According to r²SCAN, Al3Cu7Ca2 (P2/m, no. 10) has a bulk modulus B_0 of 96 GPa.
At the r2SCAN+U+rVV10 level, Mn2Sb3O6Br (P2/c, no. 13) shows a bulk modulus B_0 of 33 GPa.